Simulation summary

Formula  Space group  System  Functional  Remark  Specific surface energy [J/m^2]
YScInN3  No. 107  (1 1 0) surface plane, 4.7 Å thick film  DFT (r2SCAN)  -  1.01
ordered Cd0.5Zn0.5S0.5Se0.5  No. 160  (11-20) surface plane, 6.1 Å thick film  DFT-PBE  -  0.26
KCaCO3F  No. 187  (11-20) surface plane, 12.9 Å thick film  vdW-DF2  doubtful: it includes the strain energy of another functional's geometry  0.63
ordered In0.2Ga0.8As0.6Sb0.4  No. 44  (0 1 0) surface plane, 4.3 Å thick film  DFT-PBE  -  0.38
TaWN2  No. 187  (11-20) surface plane, 5.8 Å thick film  rev-vdW-DF2  doubtful: it includes the strain energy of another functional's geometry  2.63
wurtzite InSb  No. 186  (10-10) surface plane, 4.1 Å thick film  SevenNet-l3i5 (machine-learned potential)  -  0.26
ScGaAlN3  No. 44  (0 1 0) surface plane, 6.6 Å thick film  optB88-vdW  doubtful: it includes the strain energy of another functional's geometry  1.31
AgIn  No. 12  (1 0 0) surface plane, 7.3 Å thick film  DFT-PBE  -  0.46
Cu2TlS2  No. 139  (1 0 1) surface plane, 10.7 Å thick film  PET-OMat-S (machine-learned potential)  -  0.32
ZrWN2O2  No. 7  (0 1 0) surface plane, 10.2 Å thick film  PET-MAD-S 1.6 (machine-learned potential)  -  0.46
PtPdGe2  No. 31  (1 0 0) surface plane, 5.5 Å thick film  PET-MAD-S 1.6 (machine-learned potential)  -  1.25
LuSc2N3  No. 164  (10-10) surface plane, 5.6 Å thick film  DFT-PBE  doubtful: it includes the strain energy of another functional's geometry  3.19